First-principles data

At the DFT-r2SCAN level, the (110) surface of Zr2Be2In in P4/mbm shows a surface energy of 2.0 J/m2.
At the DFT-r2SCAN level, the (100) surface of AgBi4Cu3W8O32 in P-1 (remark: perhaps lowered by a distortion) shows a surface energy of 0.5 J/m2.
According to DFT-r2SCAN, Ca3 P4 Pd2 Zn2 in P-3m1, #164 has an energy of the cheapest swap of two unlike atoms of 1.03 eV.
At the the study of a defect (r2SCAN+rVV10, along one configuration coordinate) level, a Ge_Te center in Se2 Te1 Zn3 in Cc, #9 shows a width of the defect's emission band at half its height, at 300 K of 0.31 eV and a defect's Huang-Rhys factor of 13.7.
According to DFT-r2SCAN, Au1 Mg1 Pd2 in I4/mmm, #139 has a density of 11.39 g/cm³, an energy above competing phases of -14 meV/atom, a cohesive energy of 3.87 eV/atom and a states at Fermi level of 0.24 per eV per atom.
At the DFT-r2SCAN level, a (100)-oriented surface of Al1 N3 Zr6 in P21/m, #11 shows a surface energy of 1.8 J/m2.
At the DFT-r2SCAN level, a (211)-oriented surface of Ge1 Th1 in Pnma, #62 shows a work function of 3.2 eV.
At the DFT-r2SCAN level, Ge1 O5 Sc2 in C2/c, #15 shows a theoretical least direct gap of 5.04 eV.